{"formula": "ZnIn2SnP4", "sg": "I-42m", "xc": "r²SCAN+rVV10", "formation energy from the elements [eV atom⁻¹]": -0.30}
{"formula": "Li2HfCl6", "sg": "R-3, no. 148", "xc": "HSE06+BSE", "electron–hole binding energy of the lowest direct excitonic state [eV]": 1.987, "lowest optically allowed excitonic transition energy [eV]": 3.937, "index of refraction n at a wavelength of 589 nm accounting for electron-hole attraction": 1.901}